DFT results

At the r2SCAN meta-GGA level, a Ga atom (bonded to 4 O; 3.31 Å from the defect) at an O vacancy with one H 3.0 Å away (charge -1; as H on metal; the missing O was bonded to 3 Ga; the metals nearest to the vacant site are Ga at 1.0 Å, Ga at 1.8 Å, Ga at 2.5 Å, Ga at 3.0 Å and Ga at 3.2 Å) in non-crystalline Ga2O3 (remark: such values missed their lab check; a learned potential made the glass; metals trap two of the electrons; includes a lasting rearrangement of the glass) shows a NQCC C_Q for Ga-71 of 11.6 MHz and an EFG tensor asymmetry of 0.18.

According to LAK on r2SCAN geometries, a Ga atom (bonded to 4 O; 3.75 Å from the defect) at an O vacancy holding one H (charge +1; as H on metal; the missing O was bonded to 4 Zn; nearest metals Zn at 2.0 Å, Zn at 2.0 Å, Zn at 2.9 Å, Zn at 2.9 Å and Zn at 3.3 Å) in amorphous 1:3:6 indium-gallium-zinc oxide (remark: such values missed their lab check; a learned potential made the glass) has a NQCC C_Q for Ga-71 of 18.5 MHz.

According to r2SCAN meta-GGA, a Ga atom (bonded to 5 O; to 4 O without the defect; 2.98 Å from the defect) at interstitial H (charge -1; as H on metal; nearest metals Ga at 1.6 Å, Zn at 1.8 Å, Ga at 3.0 Å, Ga at 3.1 Å and Ga at 3.2 Å) in amorphous Ga-Zn oxide (Ga:Zn = 2:1) (remark: such values missed their lab check; a learned potential made the glass; usually not the lowest form at this charge; includes a lasting rearrangement of the glass) has a NQCC C_Q for Ga-71 of -16.1 MHz and an EFG tensor asymmetry of 0.36.

According to r2SCAN meta-GGA, a Ga atom (bonded to 4 O; 3.20 Å from the defect) at interstitial H (charge -1; as a hydroxyl; nearest metals Ga at 2.3 Å, Ga at 2.4 Å, Ga at 2.6 Å, Ga at 2.7 Å and Ga at 2.8 Å) in amorphous In-Ga-Zn oxide (In:Ga:Zn = 1:4:1) (remark: such values missed their lab check; a learned potential made the glass; metals trap two of the electrons, and in HSE06 such forms are almost never as stable as charge +1; includes a lasting rearrangement of the glass) has a NQCC C_Q for Ga-71 of 20.4 MHz and an EFG tensor asymmetry of 0.75.

According to LAK on r2SCAN geometries, a Ga atom (bonded to 4 O; 2.48 Å from the defect) at interstitial H (charge +1; as a hydroxyl; nearest metals Ga at 2.4 Å, Ga at 2.5 Å, Ga at 2.7 Å, Ga at 3.1 Å and Ga at 3.4 Å) in amorphous Ga-Zn mixed oxide with a molar Ga-to-Zn ratio of 5:1 (remark: such values missed their lab check; a learned potential made the glass; includes a lasting rearrangement of the glass) has a NQCC C_Q for Ga-71 of 12.6 MHz.

According to r2SCAN meta-GGA, a Ga atom (bonded to 6 O; 3.61 Å from the defect) at interstitial H (charge +1; as a hydroxyl; nearest metals In at 2.4 Å, In at 2.4 Å, In at 3.0 Å, Ga at 3.1 Å and Ga at 3.1 Å) in amorphous In-Ga mixed oxide with a molar In-to-Ga ratio of 2:1 (remark: such values missed their lab check; a learned potential made the glass) has a NQCC C_Q for Ga-71 of 9.1 MHz and an EFG tensor asymmetry of 0.83.

At the LAK on r2SCAN geometries level, a Ga atom (bonded to 5 O; 3.92 Å from the defect) (the higher in coupling of 2 such) at an O vacancy holding one H (charge +1; as H on metal; the missing O was bonded to 3 In and 1 Ga; nearest metals Ga at 1.9 Å, In at 2.1 Å, In at 2.3 Å, In at 2.7 Å and In at 3.6 Å) in amorphous In-Ga mixed oxide with a molar In-to-Ga ratio of 1:2 (remark: such values missed their lab check; a learned potential made the glass) shows a NQCC C_Q for Ga-71 of -11.6 MHz.

At the LAK on r2SCAN geometries level, a Ga atom (bonded to 5 O; 2.79 Å from the defect) at interstitial H (charge -1; as H on metal; nearest metals Zn at 1.6 Å, In at 1.9 Å, Ga at 2.8 Å, In at 2.9 Å and Ga at 3.0 Å) in amorphous 4:1:1 indium-gallium-zinc oxide (remark: such values missed their lab check; a learned potential made the glass; usually not the lowest form at this charge; includes a lasting rearrangement of the glass) shows a NQCC C_Q for Ga-71 of -16.2 MHz.

According to LAK on r2SCAN geometries, a Ga atom (bonded to 4 O; 3.84 Å from the defect) at interstitial H (charge -1; as a hydroxyl; nearest metals Zn at 2.5 Å, Zn at 2.6 Å, Ga at 2.7 Å, In at 2.9 Å and Zn at 3.0 Å) in amorphous In-Ga-Zn oxide (In:Ga:Zn = 1:1:2) (remark: such values missed their lab check; a learned potential made the glass; metals trap two of the electrons, and in HSE06 such forms are almost never as stable as charge +1; includes a lasting rearrangement of the glass) has a NQCC C_Q for Ga-71 of 10.9 MHz.

According to r2SCAN meta-GGA, a Ga atom (bonded to 4 O; 3.36 Å from the defect) at an O vacancy holding two H (charge +2; as one H on metal and a hydroxyl; the missing O was bonded to 2 Ga and 1 Zn; nearest metals Ga at 1.7 Å, Ga at 1.9 Å, Zn at 2.3 Å, Zn at 2.7 Å and Ga at 3.4 Å) in amorphous Ga-Zn mixed oxide with a molar Ga-to-Zn ratio of 1:1 (remark: such values missed their lab check; a learned potential made the glass) has a NQCC C_Q for Ga-71 of 23.9 MHz and an EFG tensor asymmetry of 0.41.

According to LAK on r2SCAN geometries, a Ga atom (bonded to 4 O; 3.47 Å from the defect) at interstitial H (charge -1; as H on metal; nearest metals Ga at 1.6 Å, Ga at 2.9 Å, In at 3.4 Å, In at 3.4 Å and Ga at 3.5 Å) in amorphous In-Ga mixed oxide with a molar In-to-Ga ratio of 1:5 (remark: such values missed their lab check; a learned potential made the glass; usually not the lowest form at this charge) has a NQCC C_Q for Ga-71 of -16.2 MHz.

According to r2SCAN meta-GGA, a Ga atom (bonded to 5 O at 1.86 to 2.20 Å) in amorphous In-Ga-Zn oxide (In:Ga:Zn = 3:2:1) (defect-free, quenched sample 8) (remark: such values missed their lab check; a learned potential made the glass; the sign means little, as η is near 1) has a NQCC C_Q for Ga-71 of 3.2 MHz and an EFG tensor asymmetry of 1.

At the HSE06 on r2SCAN geometries level, a Ga atom (bonded to 4 O; to 5 O without the defect; 2.10 Å from the defect) at an O vacancy (charge 0; the missing O was bonded to 2 In and 2 Ga; nearest metals In at 1.9 Å, Ga at 2.1 Å, Ga at 2.2 Å, In at 2.4 Å and Zn at 2.9 Å) in amorphous 2:1:2 indium-gallium-zinc oxide (remark: such values missed their lab check; a learned potential made the glass; it may ionize in a larger cell) shows a NQCC C_Q for Ga-71 of 31.7 MHz.

At the r2SCAN meta-GGA level, a Ga atom (neighbours O at 1.83, 1.84, 2.00 and 2.18 Å; H at 1.63 Å; nearest metal Ga at 2.93 Å; 1.63 Å from the defect) at an O vacancy holding two H (charge 0; as two H on metals; the missing O was bonded to 2 Ga and 1 Zn; nearest metals Zn at 1.7 Å, Ga at 2.3 Å, Ga at 2.3 Å, Zn at 3.4 Å and Ga at 3.4 Å) in amorphous Ga-Zn mixed oxide with a molar Ga-to-Zn ratio of 1:2 (remark: such values missed their lab check; a learned potential made the glass) shows a NQCC C_Q for Ga-71 of 20.1 MHz and an EFG tensor asymmetry of 0.82.

According to LAK on r2SCAN geometries, a Ga atom (bonded to 4 O; 3.68 Å from the defect) at interstitial H (charge -1; as H on metal; nearest metals In at 1.8 Å, In at 1.9 Å, Zn at 2.7 Å, Zn at 3.0 Å and In at 3.2 Å) in amorphous 2:1:1 indium-gallium-zinc oxide (remark: such values missed their lab check; a learned potential made the glass; usually not the lowest form at this charge; the sign means little, as η is near 1) has a NQCC C_Q for Ga-71 of -13.1 MHz.

According to LAK on r2SCAN geometries, a Ga atom (bonded to 4 O; 3.65 Å from the defect) at an O vacancy (charge 0; the missing O was bonded to 2 Ga and 2 Zn; nearest metals Zn at 1.5 Å, Ga at 1.5 Å, Zn at 2.3 Å, Ga at 2.3 Å and Ga at 3.5 Å) in amorphous In-Ga-Zn oxide (In:Ga:Zn = 1:3:2) (remark: such values missed their lab check; a learned potential made the glass) has a NQCC C_Q for Ga-71 of -15.4 MHz.

At the LAK on r2SCAN geometries level, a Ga atom (bonded to 4 O; 3.82 Å from the defect) at an O vacancy holding one H (charge +1; as H on metal; the missing O was bonded to 1 In and 2 Zn; nearest metals Zn at 1.8 Å, In at 2.0 Å, Zn at 2.6 Å, Zn at 3.4 Å and Zn at 3.4 Å) in amorphous 2:1:3 indium-gallium-zinc oxide (remark: such values missed their lab check; a learned potential made the glass) shows a NQCC C_Q for Ga-71 of -11.7 MHz.

According to LAK on r2SCAN geometries, a Ga atom (neighbours O at 1.75, 1.79 and 1.83 Å; nearest metal Zn at 2.59 Å; 2.38 Å from the defect) at an O vacancy (charge +2; the missing O was bonded to 2 In and 1 Ga; nearest metals Ga at 2.4 Å, In at 2.4 Å, In at 2.4 Å, Zn at 3.0 Å and In at 3.6 Å) in amorphous 1:2:1 indium-gallium-zinc oxide (remark: such values missed their lab check; a learned potential made the glass) has a NQCC C_Q for Ga-71 of 55.1 MHz and an EFG tensor asymmetry of 0.59.

At the HSE06 on r2SCAN geometries level, a Ga atom (bonded to 5 O at 1.82 to 2.02 Å) in amorphous In-Ga mixed oxide with a molar In-to-Ga ratio of 3:1 (pristine, quenched model 8) (remark: such values missed their lab check; a learned potential made the glass; the sign means little, as η is near 1) shows a NQCC C_Q for Ga-71 of 5.2 MHz.

According to HSE06 on r2SCAN geometries, a Ga atom (bonded to 4 O; to 5 O without the defect; 2.37 Å from the defect) at an O vacancy holding two H (charge +2; as one H on metal and a hydroxyl; the missing O was bonded to 3 In and 1 Ga; nearest metals In at 2.0 Å, In at 2.2 Å, Ga at 2.4 Å, In at 2.8 Å and In at 3.8 Å) in amorphous In-Ga mixed oxide with a molar In-to-Ga ratio of 1:1 (remark: such values missed their lab check; a learned potential made the glass) has a NQCC C_Q for Ga-71 of -32.4 MHz.

At the r2SCAN meta-GGA level, a Ga atom (bonded to 4 O; 3.85 Å from the defect) at an O vacancy (charge 0; the missing O was bonded to 2 In, 1 Ga and 1 Zn; nearest metals In at 1.9 Å, Ga at 2.2 Å, Zn at 2.4 Å, In at 2.8 Å and Ga at 3.5 Å) in amorphous 2:3:1 indium-gallium-zinc oxide (remark: such values missed their lab check; a learned potential made the glass) shows a NQCC C_Q for Ga-71 of -15.8 MHz and an EFG tensor asymmetry of 0.37.

At the HSE06 on r2SCAN geometries level, a Ga atom (bonded to 4 O; 3.51 Å from the defect) at an O vacancy (charge 0; the missing O was bonded to 2 In and 2 Zn; nearest metals Zn at 1.6 Å, Zn at 1.7 Å, In at 2.0 Å, In at 2.3 Å and Ga at 3.3 Å) in amorphous 5:1:3 indium-gallium-zinc oxide (remark: such values missed their lab check; a learned potential made the glass; the structure isn't a minimum in HSE06) shows a NQCC C_Q for Ga-71 of -9.0 MHz.

According to HSE06 on r2SCAN geometries, a Ga atom (bonded to 4 O at 1.81 to 1.90 Å) (the higher in coupling of 2 such) in amorphous 3:1:1 indium-gallium-zinc oxide (pristine, quenched model 6) (remark: such values missed their lab check; a learned potential made the glass) has a NQCC C_Q for Ga-71 of 17.4 MHz.